Compound & Case & Theory & Remark & Result \\
\hline
substrate-free ZrO2 film with a thickness of 4 cation layers, cut parallel to the (001) plane of the polar Pca21 crystal & polarization along c, 1 F⁻ adsorbed on the positive surface and 1 O replaced by F on the negative surface per 27 Å² cell & r2SCAN+rVV10 & not checked against measurements & percentage change from bulk in the separation of cation layers 1 and 2 (labelled from the positively polarised face) -5.5 %; percentage change from bulk in the separation of cation layers 2 and 3 (labelled from the positively polarised face) -0.1 %; percentage change from bulk in the separation of cation layers 3 and 4 (labelled from the positively polarised face) -1.5 % \\
substrate-free Hf0.5Zr0.5O2 film with a thickness of 8 cation layers, cut parallel to the (011) plane of the polar Pca21 crystal & 1 × (H⁺ attached to the negative side, Cl⁻ to the positive side) per 37 Å² cell, Hf and Zr occupying alternate planes, polar along c & r2SCAN+rVV10 & not checked against measurements & percentage change from bulk in the separation of cation layers 1 and 2 (labelled from the positively polarised face) -21.3 %; percentage change from bulk in the separation of cation layers 2 and 3 (labelled from the positively polarised face) 9.8 %; percentage change from bulk in the separation of cation layers 3 and 4 (labelled from the positively polarised face) -3.0 %; percentage change from bulk in the separation of cation layers 4 and 5 (labelled from the positively polarised face) 2.5 %; percentage change from bulk in the separation of cation layers 5 and 6 (labelled from the positively polarised face) -2.3 %; percentage change from bulk in the separation of cation layers 6 and 7 (labelled from the positively polarised face) 4.5 % \\